According to PBE0-D3(BJ)//ωB97X-D3(BJ), the product complex of the gas-phase ligand exchange Cu(dmap)2 + Zn(C2H5)2 → Cu(C2H5)(dmap) + Zn(C2H5)(dmap) (doublet; dmap: 1-dimethylamino-2-propoxide) (remark: not checked against measurements) has an enthalpy at 298 K with respect to the infinitely separated reactants of -111.9 kJ mol⁻¹.
According to r2SCAN-D4//ωB97X-D3(BJ), an intermediate of the gas-phase ligand exchange Rh(EtCp)(cod) + AlH3 → RhH(cod) + AlH2(EtCp) (singlet, with both the old and the new bonds; cod: 1,5-cyclooctadiene) (remark: not checked against measurements) has an enthalpy at 298 K with respect to the infinitely separated reactants of -70.2 kJ mol⁻¹.
At the PW6B95-D3(BJ)//ωB97X-D3(BJ) level, the reactant complex of the gas-phase insertion Mo((CH3)3CN)2Cl2 + SiF2 → Mo((CH3)3CN)2(SiClF2)Cl (singlet state) (remark: not checked against measurements) shows an enthalpy at 298 K with respect to the infinitely separated reactants of -31.6 kJ mol⁻¹.
According to PW6B95-D3(BJ)//ωB97X-D3(BJ), an intermediate of the gas-phase oxidative addition Ru(cod)(CO)2 + HCl → RuH(cod)Cl(CO)2 (singlet, with both the old and the new bonds; cod: 1,5-cyclooctadiene) (remark: not checked against measurements) has an enthalpy at 298 K with respect to the infinitely separated reactants of -22.6 kJ mol⁻¹.
At the r2SCAN-D4//ωB97X-D3(BJ) level, the pre-reaction complex of the gas-phase ligand exchange SiH$_2$I$_2$ + Al(CH$_3$)$_2$Cl → SiHClI$_2$ + AlH(CH$_3$)$_2$ (singlet state) (remark: not checked against measurements) shows an enthalpy at 298 K with respect to the infinitely separated reactants of -29.2 kJ mol⁻¹.
According to ωB97M-V//ωB97X-D3(BJ), the prereaction complex for gas-phase formation of Mo(CH$_2$CHCHCH$_2$)$_2$(SiH$_3$)$_2$ from Mo(CH$_2$CHCHCH$_2$)$_2$ and Si$_2$H$_6$ by oxidative addition (OA) (triplet spin state) (remark: not checked against measurements) has an enthalpy at 298 K with respect to the infinitely separated reactants of -46.8 kJ mol⁻¹.
At the PW6B95-D3(BJ)//ωB97X-D3(BJ) level, the reactant complex of the gas-phase abstraction Ni(tmeda)Cl2 + NH2 → Ni(CH3N(CH2)CH2CH2N(CH3)CH3)Cl2 + NH3 (doublet; tmeda: tetramethylethylenediamine) (remark: not checked against measurements; spin-contaminated) shows an enthalpy at 298 K with respect to the infinitely separated reactants of -82.0 kJ mol⁻¹.
At the PBE0-D3(BJ)//ωB97X-D3(BJ) level, the entrance-channel complex of the protolysis TaI$_5$(g) + HN(CH$_3$)$_2$(g) → Ta(N(CH$_3$)$_2$)I4(g) + HI(g) (singlet state) (remark: not checked against measurements) shows an enthalpy at 298 K with respect to the infinitely separated reactants of -107.4 kJ mol⁻¹.
According to ωB97M-V//ωB97X-D3(BJ), the reactant complex of the gas-phase abstraction MoH2(EtCp)2 + NH2 → MoH(EtCp)2 + NH3 (total electron spin 1/2) (remark: not checked against measurements) has an enthalpy at 298 K with respect to the infinitely separated reactants of -15.0 kJ mol⁻¹.
According to PW6B95-D3(BJ)//ωB97X-D3(BJ), the reactant complex of the gas-phase reaction Hf(CH3O)3Cp + cyclo[NHSiH2NHSiH2] → Hf(NHSiH2NHSiH2OCH3)(CH3O)2Cp (singlet; second reactant: a molecular model of a silazane ring of two Si; surface modeled: silicon nitride) (remark: not checked against measurements; a structure keeps a stray imaginary mode) has an enthalpy at 298 K with respect to the infinitely separated reactants of -31.8 kJ mol⁻¹.
At the ωB97M-V//ωB97X-D3(BJ) level, the reactant complex of the gas-phase oxidative addition Rh(acac)(CO) + H2S → RhH(acac)(SH)(CO) (singlet; acac: acetylacetonate) (remark: not checked against measurements) shows an enthalpy at 298 K with respect to the infinitely separated reactants of -131.0 kJ mol⁻¹.
According to r2SCAN-D4//ωB97X-D3(BJ), the pre-reaction complex of the gas-phase ligand exchange TaHF$_4$ + BH$_3$ → TaH$_2$F$_3$ + BH$_2$F (singlet state) (remark: not checked against measurements) has an enthalpy at 298 K with respect to the infinitely separated reactants of -165.9 kJ mol⁻¹.
According to PW6B95-D3(BJ)//ωB97X-D3(BJ), the reactant complex of the gas-phase protolysis Ir(acac)(cod) + H2O2 → Ir(OOH)(cod) + Hacac (singlet; Hacac: acetylacetone (enol), acac: acetylacetonate, cod: 1,5-cyclooctadiene) (remark: not checked against measurements) has an enthalpy at 298 K with respect to the infinitely separated reactants of -25.5 kJ mol⁻¹.
At the PW6B95-D3(BJ)//ωB97X-D3(BJ) level, the reactant complex of the gas-phase reaction Hf(CH3O)(MeCp)2(CH3) + HOSiH2OSiH2OH → Hf(OSiH2OSiH2OH)(CH3O)(MeCp)2 + CH4 (singlet; path: direct proton transfer from the second OH; second reactant: a molecular model of a pair of neighbouring silanols; surface modeled: silica) (remark: not checked against measurements) shows an enthalpy at 298 K with respect to the infinitely separated reactants of -54.8 kJ mol⁻¹.
At the r2SCAN-D4//ωB97X-D3(BJ) level, the reactant complex of the gas-phase ligand exchange WH2Cp2 + AlI3 → WHCp2I + AlHI2 (singlet) (remark: not checked against measurements) shows an enthalpy at 298 K with respect to the infinitely separated reactants of -125.1 kJ mol⁻¹.
According to PW6B95-D3(BJ)//ωB97X-D3(BJ), the reactant complex of the gas-phase abstraction Cu(P(CH3)3)(acac) + CH3 → Cu(CH3C(O)CHC(CH2)O)(P(CH3)3) + CH4 (doublet; acac: acetylacetonate) (remark: not checked against measurements) has an enthalpy at 298 K with respect to the infinitely separated reactants of -64.5 kJ mol⁻¹.